First-principles data

## Zn$_2$InPN$_4$ in #82
BSE on r2SCAN results
linear dichroism of the N K edge: 0.44 Mb
depth of the N K edge's first peak under the conduction band by the Bethe-Salpeter equation: -1.7 eV

## Sc2(CN2)3 in R-3c
BSE on r2SCAN results
linear dichroism of the N K edge: 3.02 Mb
depth of the N K edge's first peak under the conduction band by the Bethe-Salpeter equation: 0.6 eV

## Th3P2N2 in R-3m
BSE on r2SCAN results
linear dichroism of the N K edge: 0.67 Mb
depth of the N K edge's first peak under the conduction band by the Bethe-Salpeter equation: -1.1 eV

## zinc-blende GaN
BSE on r2SCAN results
linear dichroism of the N K edge: 0.00 Mb
depth of the N K edge's first peak under the conduction band by the Bethe-Salpeter equation: -2.3 eV

## (C$_2$H$_{10}$N$_2$)Br$_2$ in #12
BSE on r2SCAN results
linear dichroism of the N K edge: 7.85 Mb
depth of the N K edge's first peak under the conduction band by the Bethe-Salpeter equation: 1.4 eV

## Ca$_2$ZnAsN in #11
BSE on r2SCAN results
linear dichroism of the N K edge: 2.29 Mb
depth of the N K edge's first peak under the conduction band by the Bethe-Salpeter equation: -0.7 eV

## Hf$_2$ZrN$_4$ in #63
BSE on r2SCAN results
linear dichroism of the N K edge: 0.73 Mb
depth of the N K edge's first peak under the conduction band by the Bethe-Salpeter equation: -3.7 eV

## CdIn$_2$GeN$_4$ in #31
BSE on r2SCAN results
linear dichroism of the N K edge: 0.94 Mb
depth of the N K edge's first peak under the conduction band by the Bethe-Salpeter equation: -3.5 eV

## Dy$_2$(CN$_2$)$_3$ in #12
BSE on r2SCAN results
linear dichroism of the N K edge: 4.62 Mb
depth of the N K edge's first peak under the conduction band by the Bethe-Salpeter equation: 0.8 eV

## Ge(NH2)2F2 in C2/m
BSE on r2SCAN results
linear dichroism of the N K edge: 7.40 Mb
depth of the N K edge's first peak under the conduction band by the Bethe-Salpeter equation: 1.7 eV

## CsAg(NO$_3$)$_2$ in #12
BSE on r2SCAN results
linear dichroism of the N K edge: 21.32 Mb
depth of the N K edge's first peak under the conduction band by the Bethe-Salpeter equation: 6.1 eV

## Ba$_5$Ti$_2$N$_6$ in #2
BSE on r2SCAN results
linear dichroism of the N K edge: 1.91 Mb
depth of the N K edge's first peak under the conduction band by the Bethe-Salpeter equation: -0.5 eV

## Ti$_3$O$_3$N$_2$ in #63
BSE on r2SCAN results
linear dichroism of the N K edge: 1.58 Mb
depth of the N K edge's first peak under the conduction band by the Bethe-Salpeter equation: -0.1 eV

## CdGaON in #29
BSE on r2SCAN results
linear dichroism of the N K edge: 1.03 Mb
depth of the N K edge's first peak under the conduction band by the Bethe-Salpeter equation: -1.3 eV

## tetragonal LiNH$_2$
BSE on r2SCAN results
linear dichroism of the N K edge: 1.86 Mb
depth of the N K edge's first peak under the conduction band by the Bethe-Salpeter equation: 2.3 eV

## wurtzite-derived ZnSiN$_2$
BSE on r2SCAN results
linear dichroism of the N K edge: 1.32 Mb
depth of the N K edge's first peak under the conduction band by the Bethe-Salpeter equation: -1.0 eV

## Si$_2$(CN$_2$)N$_2$ in #41
BSE on r2SCAN results
linear dichroism of the N K edge: 5.51 Mb
depth of the N K edge's first peak under the conduction band by the Bethe-Salpeter equation: 3.1 eV

## MgAl$_2$SiN$_4$ in #31
BSE on r2SCAN results
linear dichroism of the N K edge: 1.11 Mb
depth of the N K edge's first peak under the conduction band by the Bethe-Salpeter equation: -0.4 eV

## CsNO$_2$ in #152
BSE on r2SCAN results
linear dichroism of the N K edge: 2.34 Mb
depth of the N K edge's first peak under the conduction band by the Bethe-Salpeter equation: 6.9 eV